{"compound": "fourth transition state in the aqueous cleavage of the Si-N bond of Si(NH2)3-N(CH3)SiH3 (a cluster model of SiCN) by HF2⁻", "system": "3 further explicit waters, etchant at 1 mol/L, associative path; at this point: Si-N breaks", "method": "ωB97M-V/SMD//B3LYP-D4", "Si-N Wiberg bond order (bond to the leaving group)": 0.18, "intrinsic atomic orbital charge on the central Si [e]": 1.81, "intrinsic atomic orbital charge on the leaving N [e]": -0.84}
{"compound": "orthorhombic Pca2_1 HfO2:Zr with Zr on 25% of cation sites and the dopants put into adjacent cation planes in turn, the planes normal to the polar phase's c axis", "system": "uniform switching with interconversion of polar and spacer layers, Hf24Zr8O64 supercell, no external stress", "method": "r²SCAN+rVV10", "remark": "not checked against measurements; another path to the same state is lower", "switching barrier [meV per formula unit]": 93.5}
{"compound": "partially F-terminated AlN(0001) (three F to every four top Al atoms)", "system": "Cl atom (bonded to Hf; one of 2 alike) of intact adsorbed HfCl4, surface coverage 1.00 nm⁻²", "method": "PBEsol ΔSCF on r²SCAN+rVV10 geometries", "remark": "its lab check passed, but had no case like this; the slab has an unscreened polarization field; the slab's own field lowers the top's lines by roughly 0.55 eV against the substrate's; a bond of the surface opens", "core-level Cl 2p3/2 binding energy (from the vacuum level of the adsorbate-free surface, calibrated to one measured line) [eV]": 204.86}
{"compound": "ZnO (zinc oxide)", "system": "Al_Zn-V_Zn pair, charge 0, spin 1/2, about C1 symmetry, nucleus: Zn with 4 O at 1.93 to 2.00 Å, 2.0 Å from the atom with the most spin", "method": "HSE06", "remark": "the isotropic part lacks core polarization", "isotropic ⁶⁷Zn hyperfine coupling a [MHz]": -17.9, "axial ⁶⁷Zn hyperfine coupling b (A∥ = a + 2b) [MHz]": -1.62}